Simulation summary

We ran LC-ωPBE-D3(BJ)/SMD//B3LYP-D4 on aqueous Si–O bond cleavage by H2O, assisted by NH₃, in the low-k organosilicate model cluster Si(CH₃)(OH)₂-OSi(OH)₃ (3 further explicit waters, etchant at 1 mol/L, associative path) (remark: this method missed its lab check) and found that its maximum Gibbs energy rise from the reactants or any minimum to a later transition state at 25 °C is 73.0 kJ mol⁻¹ and its log10 k (Eyring, per bond, k in s⁻¹, 25 °C, 1 M etchant) is 0.0. When the aqueous cleavage of the Si-O bond of SiF3-OHf(OH)3 (a cluster model of a silicate of Hf) by water (3 further explicit waters, in pure water, an alternative to the lowest path found, associative path) is calculated with ωB97M-V/C-PCM//B3LYP-D4 (remark: this method missed its lab check; the metal has fewer neighbors than in many solids, so may react far more easily than its film; the metal may hold too few waters; forms with a further bridge, which can be much lower, were left out), the maximum Gibbs energy rise from the reactants or any minimum to a later transition state at 25 °C is 45.5 kJ mol⁻¹. When the aqueous cleavage of the Hf-N bond of Hf(NH2)3-NHHf(NH2)3 (a cluster model of a nitrogen-rich nitride of Hf) by HF2⁻ (3 further explicit waters, etchant at 1 mol/L, a path on which the metal first binds the new group) is calculated with ωB97M-V/C-PCM//B3LYP-D4 (remark: this method missed its lab check; the metal has fewer neighbors than in many solids, so may react far more easily than its film; the metal may hold too few waters; ωB97M-V's barriers on metals are below measured ones; forms with a further bridge, which can be much lower, were left out), the maximum Gibbs energy rise from the reactants or any minimum to a later transition state at 25 °C is 51.6 kJ mol⁻¹ and the log10 k (Eyring, per bond, k in s⁻¹, 25 °C, 1 M etchant) is 3.8. We ran PBE0-D3(BJ)/SMD//B3LYP-D4 on the aqueous cleavage of the Zn-O bond of Zn(OH)(H2O)2-OIn(OH)2(H2O) (a cluster model of an oxide of In, Ga, Zn or Sn, such as IGZO or ITO) by H2O2 (keeping its O-O bond) (3 further explicit waters, etchant at 1 mol/L, a path on which the metal first binds the new group) (remark: this method missed its lab check; the metal has fewer neighbors than in many solids, so may react far more easily than its film; the metal may hold too few waters; ωB97M-V's barriers on metals are below measured ones; forms with a further bridge, which can be much lower, were left out) and found that its maximum Gibbs energy rise from the reactants or any minimum to a later transition state at 25 °C is 31.6 kJ mol⁻¹ and its log10 k (Eyring, per bond, k in s⁻¹, 25 °C, 1 M etchant) is 7.2. We ran r²SCAN-D4/SMD//B3LYP-D4 on Si–N bond cleavage by H₃PO₄ together with H₃O⁺ in the silicon nitride cluster model Si(NHSiH₃)₂F-NHSiH₃ in aqueous solution (3 further explicit waters, etchant at 1 mol/L, its parts already together, an alternative to the lowest path found, associative path) (remark: this method missed its lab check; ωB97M-V's Si-N barriers are far below those from measured etch rates) and found that its maximum Gibbs energy rise from the reactants or any minimum to a later transition state at 25 °C is 46.6 kJ mol⁻¹. We ran DLPNO-CCSD(T)/CBS//B3LYP-D4 plus ωB97M-V/SMD solvation on the aqueous-phase reaction in which the HO₂⁻ anion oxidizes the Si-H bond of a SiH(SiH₃)₂-H cluster used to model silicon (2 further explicit waters, etchant at 1 mol/L, multistep oxidation) (remark: this method missed its lab check) and found that its maximum Gibbs energy rise from the reactants or any minimum to a later transition state at 25 °C is 73.9 kJ mol⁻¹ and its log10 k (Eyring, per bond, k in s⁻¹, 25 °C, 1 M etchant) is -0.1. When the aqueous oxidation of the Si-Sb bond of SiF3-SbH2 (a cluster model of antimony-doped silicon) by H2O2 (3 further explicit waters, etchant at 1 mol/L, multistep oxidation) is calculated with ωB97M-V/C-PCM//B3LYP-D4 (remark: this method missed its lab check), the maximum Gibbs energy rise from the reactants or any minimum to a later transition state at 25 °C is 61.1 kJ mol⁻¹ and the log10 k (Eyring, per bond, k in s⁻¹, 25 °C, 1 M etchant) is 2.1. When Ga-O bond breaking by acid hydrolysis (H₃O⁺, aqueous) in the GaCl₂(H₂O)-OGa(OH)₂(H₂O) cluster model of Ga₂O₃ (3 further explicit waters, etchant at 1 mol/L, hydrolysis) is calculated with ωB97M-V/C-PCM//B3LYP-D4 (remark: this method missed its lab check; the metal has fewer neighbors than in many solids, so may react far more easily than its film; the metal may hold too few waters; ωB97M-V's barriers on metals are below measured ones; forms with a further bridge, which can be much lower, were left out), the maximum Gibbs energy rise from the reactants or any minimum to a later transition state at 25 °C is 20.9 kJ mol⁻¹ and the log10 k (Eyring, per bond, k in s⁻¹, 25 °C, 1 M etchant) is 9.1. When the aqueous cleavage of the Si-N bond of SiCl(OH)2-NHSiH3 (a cluster model of nitride with leftover Cl) by two HF (3 further explicit waters, etchant at 1 mol/L, its parts already together, associative path) is calculated with LC-ωPBE-D3(BJ)/SMD//B3LYP-D4 (remark: this method missed its lab check; ωB97M-V's Si-N barriers are far below those from measured etch rates), the maximum Gibbs energy rise from the reactants or any minimum to a later transition state at 25 °C is 53.5 kJ mol⁻¹ and the log10 of the reaction rate per bond in 1/s from the Eyring equation at 25 °C with the preassociated etchant complex at 1 M is 3.4. When aqueous-phase H₂PO₄⁻ attack cleaving the Si–O linkage of a Si(OH)₃-OAs(OH)₂ cluster representing arsenic-doped oxide (3 further explicit waters, etchant at 1 mol/L, an alternative to the lowest path found, associative path) is calculated with PBE0-D3(BJ)/SMD//B3LYP-D4 (remark: this method missed its lab check), the maximum Gibbs energy rise from the reactants or any minimum to a later transition state at 25 °C is 62.2 kJ mol⁻¹. We ran PBE0-D3(BJ)/SMD//B3LYP-D4 on Al–N bond cleavage in Al(OH)₂(H₂O)-NHAl(OH)₂(H₂O) (a cluster model of AlN) by HBr in aqueous solution (3 further explicit waters, etchant at 1 mol/L, its parts already together, a path on which the metal first binds the new group) (remark: this method missed its lab check; the metal has fewer neighbors than in many solids, so may react far more easily than its film; the metal may hold too few waters; ωB97M-V's barriers on metals are below measured ones; forms with a further bridge, which can be much lower, were left out) and found that its maximum Gibbs energy rise from the reactants or any minimum to a later transition state at 25 °C is 75.7 kJ mol⁻¹ and its log10 of the reaction rate per bond in 1/s from the Eyring equation at 25 °C with the preassociated etchant complex at 1 M is -0.5. We ran ωB97M-V/C-PCM//B3LYP-D4 on the aqueous oxidation of the SiF-Si back bond at a corner site of an H-capped Si10 cluster modelling silicon (111), by H₂O₂ with NH₃ (3 further explicit waters, etchant at 1 mol/L, its parts already together, multistep oxidation) (remark: this method missed its lab check) and found that its maximum Gibbs energy rise from the reactants or any minimum to a later transition state at 25 °C is 49.7 kJ mol⁻¹ and its log10 of the reaction rate per bond in 1/s from the Eyring equation at 25 °C with the preassociated etchant complex at 1 M is 4.1. When the aqueous cleavage of the Si-N bond of Si(NHSiH3)2F-NHSiH3 (a cluster model of silicon nitride) by HF with H3PO4 (3 further explicit waters, etchant at 1 mol/L, its parts already together, an alternative to the lowest path found, associative path) is calculated with ωB97M-V/SMD//B3LYP-D4 (remark: this method missed its lab check; ωB97M-V's Si-N barriers are far below those from measured etch rates), the maximum Gibbs energy rise from the reactants or any minimum to a later transition state at 25 °C is 41.6 kJ mol⁻¹. We ran PBE0-D3(BJ)/SMD//B3LYP-D4 on the aqueous reaction of the HF₂⁻ ion with In(OH)₂(H₂O)–OSi(OH)₃ (a molecular model of indium silicate) to cleave the In–O linkage (3 further explicit waters, etchant at 1 mol/L, an alternative to the lowest path found, a path on which the metal first binds the new group) (remark: this method missed its lab check; the metal has fewer neighbors than in many solids, so may react far more easily than its film; the metal may hold too few waters; ωB97M-V's barriers on metals are below measured ones; forms with a further bridge, which can be much lower, were left out) and found that its maximum Gibbs energy rise from the reactants or any minimum to a later transition state at 25 °C is 36.3 kJ mol⁻¹. When the aqueous oxidation of the Ge-H bond of Ge(GeH3)3-H (a cluster model of germanium) by H2O2 with NH3 (3 further explicit waters, etchant at 1 mol/L, its parts already together, one-step oxidation) is calculated with ωB97M-V/SMD//B3LYP-D4 (remark: this method missed its lab check; probably too high, as this functional overestimates saddles with a long O-O bond; ωB97M-V's barriers for Ge and SiGe are far above those from measured etch rates), the maximum Gibbs energy rise from the reactants or any minimum to a later transition state at 25 °C is 146.7 kJ mol⁻¹ and the log10 of the reaction rate per bond in 1/s from the Eyring equation at 25 °C with the preassociated etchant complex at 1 M is -12.9. When Si–H bond breaking by F⁻ attack on SiH(GeH₃)(OH)-H in water (cluster model for SiGe) (3 further explicit waters, etchant at 1 mol/L, associative path) is calculated with PBE0-D3(BJ)/SMD//B3LYP-D4 (remark: this method missed its lab check; rough, as its top isn't a saddle), the maximum Gibbs energy rise from the reactants or any minimum to a later transition state at 25 °C is 80.5 kJ mol⁻¹ and the log10 k (Eyring, per bond, k in s⁻¹, 25 °C, 1 M etchant) is -1.3.